Simulation summary

According to HSE06 hybrid DFT, Er on Cd's site in Cd3BeSe4 [P-43m] (remark: 4f levels left out) has a transition level above valence band (+1/0) of 2.10 eV and a transition level below conduction band (+1/0) of 0.02 eV.
At the r2SCAN meta-GGA level, Cl on O's site next to Ge on Ga's site in β-Ga2O3 [C2/m] shows a transition level above valence band (+2/0) of 2.91 eV.